First-principles data

DFT (PBEsol) predicts that PtPdSi2 in Pmn21 has a lattice parameter a of 3.535 Å, a b-axis lattice constant of 5.553 Å, a cell length c of 5.992 Å, a calculated density of 10.10 g/cc, an average nearest-neighbor distance of 2.424 Å and a shortest Pd–neighbor distance in the first coordination shell of 2.415 Å.